Calculated properties

| crystal | case | theory | sum of the atomic-sphere magnetic moments of the departing fragment at 139.85 fs [μ_B] | sum of the atomic-sphere magnetic moments of the departing fragment at 166.85 fs [μ_B] | sum of the atomic-sphere magnetic moments of the departing fragment at 196.85 fs [μ_B] | sum of the atomic-sphere magnetic moments of the departing fragment at 229.85 fs [μ_B] |
|---|---|---|---|---|---|---|
| fluorinated monoclinic HfO₂(1̄11) surface with 18.3 F atoms per nm² | recoil ejection of HfF from the surface, 13.84 eV recoil of HfF as a whole along the outward surface normal, 3 Hf-O and 4 Hf-F bonds to the surface, Hf 1.78 Å below the highest atom, 1.31 nm² cell, 0 K, single trajectory, departing fragment = kicked atoms plus any ligands still attached, minus any atoms that broke away | r2SCAN molecular dynamics | 0.00 | 0.00 | 0.00 | 0.00 |